DFT results

With HSE06, we obtain for the Mg-Y pair (Mg_Al–Y_Al) in α-alumina (charge +1, spin 1, about C1 symmetry, nucleus: Mg with 5 O at 1.88 to 2.41 Å, part of the defect, 2.51 Å from the atom with the most spin) a ²⁵Mg quadrupolar coupling constant C_Q of 16.2 MHz, a nuclear quadrupole coupling asymmetry η of 0.35, a spin density integrated over the atom's Voronoi cell of -0.001 electrons, a site-projected net spin of s character (PAW sphere) of -0.002 electrons and a N_p↑ − N_p↓ in the atom's PAW sphere of -0.002 electrons.
Calculations on a Pt-for-Mg substitution (Pt_Mg) in B1 magnesium oxide (charge -1, spin 1/2, about D4h symmetry, nucleus: Mg with 6 O at 2.09 to 2.13 Å, 2.95 Å from the atom with the most spin, mean of 4 alike) with HSE06 yield a ²⁵Mg quadrupolar coupling constant C_Q of -1.56 MHz, a nuclear quadrupole coupling asymmetry η of 0.68 and a spin density integrated over the atom's Voronoi cell of -0.002 electrons.
With HSE06, we obtain for F on C's site next to Mg on Si's site in 4H-SiC (space group P63mc) (4H polytype, charge 0, spin 1/2, on the hexagonal site of C and the quasi-cubic site of Si, about C1 symmetry, nucleus: Mg with 1 F at 2.06 Å and 3 C at 2.06 to 2.07 Å, part of the defect, 3.26 Å from the atom with the most spin) (remark: this charge is never the stable one) a ²⁵Mg quadrupolar coupling constant C_Q of 22.2 MHz, a nuclear quadrupole coupling asymmetry η of 0.09, a spin density integrated over the atom's Voronoi cell of 0.029 electrons, a N_p↑ − N_p↓ in the atom's PAW sphere of 0.003 electrons and a d-projected spin magnetization within the atom's PAW sphere of 0.001 electrons.
Calculations on the C-Mg pair (C_O–Mg_Zr) in m-zirconia (charge 0, spin 1, on the O site with 3 Zr at a mean 2.09 Å, about C1 symmetry, nucleus: Mg with 6 O at 2.00 to 2.34 Å and 1 C at 2.40 Å, part of the defect, 2.4 Å from the atom with the most spin) with HSE06 (remark: the sign means little, as η is near 1) yield a ²⁵Mg quadrupolar coupling constant C_Q of -3.81 MHz and a nuclear quadrupole coupling asymmetry η of 0.99.
Calculations on the Mg-Li pair (Mg_Si–Li_i) in quartz (silica) (space group P3_221) (charge +1, spin 1, about C2 symmetry, nucleus: Mg with 4 O at 1.87 to 1.96 Å and 1 Li at 2.58 Å, part of the defect, 1.96 Å from the atom with the most spin) with DD-PBE0 on HSE06 geometries (remark: the ground state is unsure) yield a ²⁵Mg quadrupolar coupling constant C_Q of 7.66 MHz and a spin density integrated over the atom's Voronoi cell of -0.002 electrons.
With PBEsol on HSE06 geometries, we obtain for Mg on Hf's site next to Sr on Hf's site in HfZrO4 (space group Pc) (polar orthorhombic phase, Hf and Zr in alternate (001) planes, charge -1, spin 1/2, about C1 symmetry, nucleus: Mg with 7 O at 1.92 to 2.31 Å, part of the defect, 2.13 Å from the atom with the most spin) (remark: this charge is never the stable one) a ²⁵Mg quadrupolar coupling constant C_Q of -9.33 MHz and a spin density integrated over the atom's Voronoi cell of -0.003 electrons.